Simulation summary

Sn3Sb [Pmmm] by PET-OMat-S (machine-learned potential) (remark: doubtful) -> shear modulus (Hill average) 16.25 GPa, Young's modulus (Hill average) 43.00 GPa, Poisson's ratio (Hill average) 0.323, longitudinal speed of sound in a polycrystal 3.040 km/s, transverse speed of sound in a polycrystal 1.554 km/s, elastic Debye temperature 167.8 K
Al₂InAs₃ [P3m1], in the unit cell of InAl₂Sb₃ by MACE-MPA-0 (machine-learned potential) -> elastic constant C44 19.61 GPa, Poisson's ratio (Hill average) 0.061, longitudinal speed of sound in a polycrystal 3.605 km/s, transverse speed of sound in a polycrystal 2.465 km/s, elastic Debye temperature 252.3 K
W4SSe7 [P3m1], +2% biaxial strain in the (0001) plane by PET-OMAD-S+D3(BJ) (machine-learned potential) -> energy relative to the unstrained cell 11.89 meV/atom, mean in-plane stress, positive in tension 4.971 GPa
GaLa₃ [Pm3̄m] by PET-OMat-S (machine-learned potential) (remark: without LO-TO splitting) -> highest zone-center phonon 98 cm-1